Computed values

At the SevenNet-0 (machine-learned potential) level, rhombohedral La2CoMnO6 shows a bulk modulus of 124 GPa.